BaFe2S4 (P63), Zn substituting for Fe, 1 in 8
functional: HSE03
calculated largest energy gap near the Fermi level: 0.512 eV
calculated energy separation between the highest filled and lowest empty states: 0.000 eV
M_tot per cell: 4 μ_B
largest atomic spin magnetic moment: 3.552 μ_B

Bi3InS3Se3 (Cm)
functional: r2SCAN
calculated largest energy gap near the Fermi level: 0.739 eV
calculated energy separation between the highest filled and lowest empty states: 0.739 eV

LaYTa2O8 (C2)
functional: AM05
calculated largest energy gap near the Fermi level: 3.854 eV
calculated energy separation between the highest filled and lowest empty states: 3.854 eV

Zn3Al2S6 (R3, no. 146)
functional: HSE06
calculated largest energy gap near the Fermi level: 3.815 eV
calculated energy separation between the highest filled and lowest empty states: 3.815 eV